silver in place of an niobium atom in amorphous Ni60Nb40, site average
functional: r²SCAN
remark: not checked against measurements; a learned potential made the glass; only 2 sites gave a value; sites were chosen for an easy hop of the host's atom
binding energy of the solute–V_Nb pair at neighbouring sites (positive = bound): -0.07 eV
migration barrier into a neighboring Nb vacancy: 0.68 eV

titanium in place of an niobium atom in amorphous Ni60Nb40, site average
functional: PBEsol on r²SCAN geometries
remark: not checked against measurements; a learned potential made the glass; only 2 sites gave a value; sites were chosen for an easy hop of the host's atom
binding energy of the solute–V_Nb pair at neighbouring sites (positive = bound): 0.00 eV
migration barrier into a neighboring Nb vacancy: 0.59 eV